Q: What does r2SCAN meta-GGA give for a dilute As solute in delta-NTa?
A: The relaxation volume of As on the N site is 14.2 Å³.